{"formula": "2H-SiC", "case": "initialized in the wurtzite phase", "measured": "SiC (3C, F-43m): smallest direct gap = 6.0 eV (298 K)", "xc": "HSE06", "theoretical smallest direct gap [eV]": 5.060}
{"formula": "Co1 Ni2 Pt3 Ti3", "sg": "#44", "xc": "MACE-MPA-0 (machine-learned potential)", "lowest Γ-point phonon frequency excluding acoustic modes (imaginary reported as negative) [cm⁻¹]": -112.3}